Calculated properties

Crystal & Space group & System & Functional & Remark & Electron-phonon resistivity at 300 K [μΩ·cm] \\
\hline
Ta2NbW3C3 & P3m1 & - & GGA-PBEsol & - & 12 \\
Mo$_2$N (dimolybdenum nitride) & #58 & - & r²SCAN & - & 37 \\
ZrVRu$_2$ intermetallic & #225 & - & GGA-PBEsol & - & 76 \\
HfCo$_2$Si$_2$ (hafnium cobalt silicide) & #139 & - & GGA-PBEsol & - & 13 \\
Ga$_2$NP & #160 & +1% strain applied along the [1$\bar{1}$00] axis & GGA-PBEsol & doubtful & 52 \\
Os$_2$B$_3$ (osmium boride) & #194 & - & r²SCAN & - & 10 \\
La$_2$Ir$_3$Ga intermetallic & #166 & - & r²SCAN & - & 33 \\
CaAuZn$_2$Sn intermetallic & #107 & - & GGA-PBEsol & - & 19 \\
TiZn3 & P63/mmc & on the lattice of ZrZn3 & GGA-PBEsol & - & 52 \\
TaRh2Ga & P4/mmm & on the lattice of VRh2Ga & r²SCAN & - & 8 \\
VZn intermetallic & #11 & - & GGA-PBEsol & - & 33 \\
Ta2CB & P-6m2 & - & GGA-PBEsol & - & 14 \\
InTiPt$_6$ intermetallic & #123 & - & r²SCAN & - & 27 \\
MgLaCu$_2$ intermetallic & #166 & - & r²SCAN & - & 27 \\
TaTiSi$_4$ (tantalum titanium silicide) & #38 & - & r²SCAN & - & 32 \\
Nb$_2$Mo$_2$CN$_3$ & #10 & - & GGA-PBEsol & - & 17 \\
Ta$_2$PtAl$_3$ intermetallic & #194 & using the Ta$_2$NiAl$_3$ cell parameters & r²SCAN & - & 14 \\
LaGa$_2$Ge$_2$ (lanthanum gallium germanide) & #164 & - & r²SCAN & - & 44 \\
CoAl5 & P4/mmm & - & r²SCAN & - & 7 \\
SrLaYAg intermetallic & #99 & - & r²SCAN & doubtful & 168 \\
Ta2WN3 & Amm2 & - & r²SCAN & - & 43 \\
YAu$_5$ intermetallic & #189 & - & r²SCAN & - & 32 \\
YZrB$_4$ (yttrium zirconium boride) & #71 & - & GGA-PBEsol & - & 9 \\
Ta$_4$VC$_2$N$_3$ & #156 & - & GGA-PBEsol & - & 22 \\